We ran MACE-MPA-0+D3(BJ) (machine-learned potential) on Ga$_{2}$MgO$_{6}$Sn (P$\bar{3}$m1, No. 164) and found that its volume per atom is 12.2 Å^3/atom. As measured, SiTi (Pnma) has a formation enthalpy of -39.2 kcal/mol, or -0.85 eV/atom (298 K). We ran PET-OMat-S (machine-learned potential) on SiTi (Cmmm, No. 65) and found that its ΔE$_{f}$ is -0.54 eV/atom.